HSE06 predicts that HfNbAg in No. 129 has a volume per atom of 19.0 Å3/atom.

r²SCAN gives potassium lanthanum tetrafluoride in No. 123 a volume per atom of 17.1 Å3/atom.